the mean of r2SCAN and BEEF-vdW predicts that O adsorbed on monolayer Pt on Pd(111) under +2% strain has an adsorption energy of oxygen on increasing the coverage from 1/2 to 1 ML of 0.36 eV and an energy to exchange the top two layers with adsorbed oxygen of -0.096 eV per atom.

BEEF-vdW (Quantum ESPRESSO, free layers: 2, k points: 18, layers: 4) gives O/Os(0001) at +0.5% strain an adsorption energy of oxygen on increasing the coverage from 1/2 to 1 ML of -1.48 eV.

RPA (GPAW) predicts that the O/Os(1 ML)/Ru/Os(0001) system has an adsorption energy of oxygen on increasing the coverage from 1/2 to 1 ML of -1.63 eV.

the mean of r2SCAN and BEEF-vdW predicts that O/Ru(0001) at +5% strain has an adsorption energy of oxygen on increasing the coverage from 1/2 to 1 ML of -1.96 eV and an energy to exchange the top two layers with adsorbed oxygen of 0.00 eV per atom.